{"compound": "ZnF2(110) surface", "system": "top Zn atom (originally bonded to 5 F) carrying 1 PEt3, 1.65 nm² surface cell", "method": "r²SCAN+rVV10", "Bader charge of the Zn atom [e]": 1.33, "total Bader charge of the ligands [e]": 0.38, "outward displacement of the Zn atom [Å]": 0.29, "length of the Zn atom's shortest bond to the surface [Å]": 2.09, "number of the Zn atom's remaining bonds to the surface": 5}